Task: estimate the r2SCAN with HSE06 band edges result for interstitial Se in Be4Te3Se [P-4m2] (in the growth that favours it most) (remark: further charges may be stable).
Answer: E_form at the VBM (q = +2) 3.57 eV, E_form at the VBM (q = +1) 3.14 eV, E_form at the VBM (q = 0) 2.95 eV, E_form at the VBM (q = -1) 5.44 eV and E_form at the VBM (q = -2) 7.80 eV

Task: estimate the r2SCAN+rVV10 with HSE06 band edges result for H vacancy in Na2SiO2(OH)2·4H2O [P-1] (site 2i at 0.28 0.92 0.44).
Answer: (+1/0) CTL above the VBM 1.24 eV, (+1/0) CTL below the CBM 5.16 eV, (0/−1) CTL above the VBM 2.08 eV and (0/−1) CTL below the CBM 4.33 eV